First-principles data

formula & symmetry & case & theory & E_vac − E_F [eV] \\
\hline
rhombohedral W₆Ag (112̄0) surface & R3̄ & 11.9 Å film & GGA-PBEsol & 4.73 \\